Simulation summary

compound  case  theory  remark  trap level Et − Ev (+1/0) [eV]  trap depth Ec − Et (+1/0) [eV]
3C-silicon carbide  Mo(Si), net spin 1 μB at charge +1 and 2 μB at charge 0  r2SCAN  this method missed its lab check  0.93  0.79